Simulation summary

According to DFT-r2SCAN, Ni migration by the vacancy mechanism in NbN [P-6m2] (on Nb's site, paired with a vacancy of Nb) (remark: not checked against measurements) has an Eb(solute–vacancy), with Eb > 0 for attraction of 0.47 eV.
At the PBEsol on r2SCAN geometries level, vacancy-mediated germanium diffusion in hexagonal molybdenum monocarbide [P-6m2] (on the C sublattice, in a pair with one C vacancy) (remark: not checked against measurements) shows an Eb(solute–vacancy), with Eb > 0 for attraction of 0.21 eV.
At the DFT-r2SCAN level, vacancy-mediated osmium diffusion in orthorhombic titanium monosilicide [Pnma] (replacing titanium, paired with a titanium vacancy, with b < c < a) (remark: not checked against measurements) shows an Eb(solute–vacancy), with Eb > 0 for attraction of 0.58 eV.